Within ωB97M-V//r2SCAN+rVV10, H2 adsorbed on amorphous Al2O3 surface with 7.2 OH groups per nm² after bis(tert-butylimido)bis(dimethylamido)molybdenum reacts with O-H* to form O-Mo(NtBu)2(NMe2)* and release dimethylamine (2.22 nm² of surface per supercell) (remark: not checked against measurements; one patch of a glass that a learned potential made; the precursor's own reaction is doubtful; the slab has a lower form) is found to have an adsorption energy for molecular (undissociated) adsorption, negative if favourable of -0.09 eV.